DFT results

Task: estimate the r2SCAN+rVV10 result for a surface Hf atom (bonded to 6 O, and to Cl of the adsorbate; 1.6 Å below the adsorbate-free surface's top heavy atom; one of 3 alike) beside reacted Si2Cl6 (split into Cl5Si2 (on Hf and O) and Cl (on Hf)) on hydroxylated monoclinic HfO2(-111) surface (2.3 terminal OH/nm², 2.3 bridging OH/nm²) (coverage 0.76 per nm²) (remark: other products may be lower).
Answer: shortest bond length Hf-O 2.00 Å, longest bond length Hf-O 2.51 Å and bond length Hf-Cl (to the adsorbate) 2.67 Å